Crystal, Symmetry, System, Theory, Remark, Result
overlayer of Al₂O₃ on (001)-oriented In₀.₅Ga₀.₅As terminated by arsenic atoms, -, As atom (bonded to 3 As at 2.47 to 2.49 Å; 0.1 Å from the defect's centre; 8.4 Å into the In0.5Ga0.5As from the interface) at a Ga vacancy (charge +1; 8.4 Å into the In0.5Ga0.5As from the interface) in a stack, PBEsol ΔSCF on HSE06 geometries, atoms' shifts narrowly missed their lab check; one small model of the interface; the alloy is an ordered stand-in; atoms move off their sites, core-level As 3d binding-energy shift (relative to the mean line inside the In0.5Ga0.5As without the defect) 1.18 eV; initial-state part of the As 3d shift (relative to the mean line inside the In0.5Ga0.5As without the defect) 1.22 eV; final-state (screening) part of the As 3d shift (relative to the mean line inside the In0.5Ga0.5As without the defect) -0.04 eV
alpha-Al₂O₃, -, "Ni interstitial, charge +1, spin 1/2, about Ci symmetry, nucleus: Ni with 6 O at 2.01 to 2.13 Å and 2 Al at 2.18 Å, part of the defect and with the most spin", HSE06, "transition-metal guests' couplings missed their lab check; the orbital term is left out, and may be large", axial ⁶¹Ni hyperfine coupling b (A∥ = a + 2b) 91.8 MHz
Ti3SiC2, P63/mmc, Zn on C's site, r²SCAN, not checked against measurements, solution energy (against bulk Zn and diamond) 5.09 eV
"CH₄ on the Cu(100) surface with a c(2×2) layer of Cl adatoms at fourfold hollow sites, 0.5 ML", -, molecularly adsorbed at 0.99 per nm², r²SCAN+rVV10, -, deformation energy of the surface 0.00 eV; deformation energy of the adsorbate 0.00 eV; interaction energy of the deformed adsorbate and surface -0.13 eV; nonlocal dispersion term of the adsorption energy -0.09 eV; zero-point energy change on adsorption 0.02 eV; highest harmonic wavenumber of the adsorbate 3144 cm-1
the reaction Ru(tmm)(CO)3* → Ru(CO)3* + tmm* on Ru(10-15) precovered with 8.9 NH per nm², -, "1.69 nm² cell, tmm: trimethylenemethane", rev-vdW-DF2, "this method missed its lab check on clean surfaces' barriers; no saddle, as the path falls straight to the products", energy of the proposed path's top above the adsorbed reactant 0.03 eV; energy of the proposed path's top relative to the gas-phase reactant -1.93 eV
*RuF₅ + *AlH₂ → *RuF₄ + *AlH₂F on the mixed Al/Ru-terminated RuAl(110) surface, -, -, harmonic transition-state theory on r²SCAN+rVV10//rev-vdW-DF2, the same calculation in rev-vdW-DF2 missed its lab check on barriers; the energy of spin polarization is rev-vdW-DF2's; the saddle has no imaginary mode on a rigid slab; the slab's lower magnetic state isn't used, "log10 of the backward rate constant in s⁻¹ (300 °C, per site at unit coverages) -10.4"
amorphous InGaZnO_x (In/Ga/Zn molar ratio 3/1/1), -, "In atom (bonded to 5 O; 2.72 Å from the defect) at interstitial H (charge +1; as a hydroxyl; nearest metals Ga at 2.4 Å, In at 2.6 Å, In at 2.7 Å, Zn at 2.8 Å and In at 3.0 Å)", HSE06 on r²SCAN geometries, "such values missed their lab check, which had only other elements; a learned potential made the glass", quadrupole coupling C_Q of ¹¹⁵In -160 MHz
amorphous In-Ga-Zn oxide (In:Ga:Zn = 5:1:3), -, "O atom (bonded to 1 In and 3 Zn; 3.72 Å from the defect) at interstitial H (charge +1; as a hydroxyl; nearest metals Zn at 2.4 Å, Ga at 2.4 Å, In at 2.4 Å, In at 2.5 Å and Zn at 2.6 Å)", r²SCAN, such values missed their lab check; a learned potential made the glass, quadrupole coupling C_Q of ¹⁷O 2.35 MHz; field-gradient asymmetry η 0.16